## AlTi4Si3 [Pm], biaxially strained by -1.6% in the (010) plane
DFT (PBEsol) results
volume: 14.7 Å³ per atom

## HfSnS3Se [P3m1], +2.4% uniaxial strain along [1-100], other dimensions held
DFT (PBEsol) results
hole mass (harmonic mean over directions): 0.305 m_e